At the DD-RSH-CAM level, Si-site As (As_{Si}) in hafnon (hafnium silicate) (remark: this charge state isn't settled) shows a nearest-neighbour As–O distance, charge state +1 of 1.65 Å, an off-center distance of the As dopant, charge state +1 of 0.00 Å, a nearest-neighbour As–O distance, charge state -1 of 1.79 Å, an off-center distance of the As dopant, charge state -1 of 0.39 Å, a nearest-neighbour As–O distance, charge state -3 of 1.87 Å and an off-center distance of the As dopant, charge state -3 of 0.88 Å.
According to r2SCAN+rVV10, polar orthorhombic (Pca21) HfO2 with Sr on 3.12% of the cation sites and compensating vacancies on 1.56% of the O sites ((001)-oriented film at -1% epitaxial strain, biaxial, one Hf31SrO63 special quasirandom structure, uniform switching through the Pbcm phase, oxygen ions passing through the cation planes) has an average anion displacement relative to the cations of 0.676 Å and an effective charge per anion over the polarization reversal path of -2.01 e.
According to r2SCAN meta-GGA, a free-standing 1.07 nm thick (100) film of copper (Fm-3m, #225) (6-atomic-layer slab, ordered O adsorption on the top side at a coverage of 7.8 × 10¹⁴ atoms/cm²) (remark: this method missed its lab check on elements' work functions) has a mean work function φ (upper and lower surfaces) of 4.81 eV.
At the r2SCAN+rVV10 level, polar orthorhombic (Pca21) HfO2 ((111) film at 0% biaxial strain) shows a unit-cell volume per cation site of 33.10 Å^3, a mean polar displacement of the anions from their fluorite sites of 0.287 Å and an in-plane film stress, averaged over the two in-plane directions (tensile > 0) of 0.0 GPa.
According to rev-vdW-DF2 with HSE06 band edges, Sc-site Co (Co_{Sc}) in ordered Sc0.125Al0.875N (Cm, #8) (ordered alloy, elemental reference states for all atomic chemical potentials) (remark: not checked against measurements) has a formation energy (EF = Eg/2) of 4.80 eV and a thermodynamically stable charge state at EF = E_VBM + Eg/2 of 0.00 e.
At the r2SCAN+rVV10 level, the reaction PH3(g) → PH2* + H* (dissociative adsorption) at the two atoms of one dimer (bare Si and bare Si) on clean Si(001)-2×1 with a single P atom immediately beneath the site (periodic surface cell, 2.36 nm²) (remark: this method missed its lab check on barriers; the adsorbed state is at another site) shows an activation energy from the adsorbed state of 0.68 eV.
According to r2SCAN+rVV10, wz-AlN:Mg,Sn with 12.5% Mg and 12.5% Sn as percentages of all cation sites (unstressed, disorder represented by a single Al36Mg6Sn6N48 quasirandom cell) has an effective coordination number of Al of 3.9, a d_mean(Al), bond length of 1.897 Å, an effective coordination number of Sn of 4.0, a d_mean(Sn), bond length of 2.047 Å, an effective coordination number of Mg of 3.9 and a d_mean(Mg), bond length of 2.050 Å.
According to ωB97M-V/C-PCM//B3LYP-D4, Ga–N bond cleavage in Ga(OH)2(H2O)-NHGa(OH)2(H2O) (a cluster model of GaN) by Cl⁻ in aqueous solution (3 additional explicit waters, etchant concentration 1 mol/L, via initial coordination of the entering group to the metal) (remark: this method missed its lab check; in ωB97M-V/SMD it lies below a neighboring minimum, so is no barrier from that side; includes the metal's uptake of water; the metal may hold too few waters; forms with a further bridge, which can be much lower, were left out) has a ΔG at 25 °C from the separated reactants to the first transition state (Ga–Cl bond formation with hydrogen transfer) of -3.5 kJ mol⁻¹.